DFT results

normal-density amorphous SiO2 generated by bond switching, reaction Si-O + H2O → Si-OH + H-O of one molecule with one Si-O bond, single typical site: bond length 1.6 Å, Si under attack with 4 O neighbors, departing O with 2 Si neighbors and a bond angle of 156°
functional: r2SCAN on r2SCAN+rVV10 geometries
remark: not checked against measurements; the glass is a bond-switching model
insertion energy of the intact molecule from the gas phase to a site beside the bond in the empty glass: -0.35 eV